DFT results

Within HISS, an O-vacancy complex with 2 N in place of 2 neighboring O, near the interface between amorphous SiO₂ and the amorphous InGaZnO₄ beneath it (1.3 Å into the amorphous InGaZnO4 from interface 1) (remark: one site in one model; shallow levels aren't counted; the defect moves or rebonds away from this site; includes a wider rearrangement of the stack; a more oxidized form may be more stable) is found to have a stable charge with the Fermi level at the VBM of amorphous InGaZnO4 of 6 e.
Within TASK, indium on the hafnium site near the interface of a-HfO₂ on a-InGaZnO₄ (2.1 Å into the amorphous HfO2 from interface 1, at a site bonded to 7 O) (remark: one site in one model; shallow levels aren't counted) is found to have a stable charge with the Fermi level at the VBM of amorphous InGaZnO4 of 1 e and a stable charge with the Fermi level at the CBM of amorphous InGaZnO4 of -1 e.
a Ga vacancy with 3 added H near the amorphous Al₂O₃/amorphous InGaZnO₄ interface (2.2 Å into the amorphous InGaZnO4 from interface 1) was studied in HSE06 (remark: one site in one model; shallow levels aren't counted; the passivant doesn't stay bonded at the defect; the defect moves or rebonds away from this site; includes a wider rearrangement of the stack; a more oxidized form may be more stable; its depth differs with its charge), where its stable charge with the Fermi level at the VBM of amorphous InGaZnO4 equals 4 e and its stable charge with the Fermi level at the CBM of amorphous InGaZnO4 equals 0.00 e.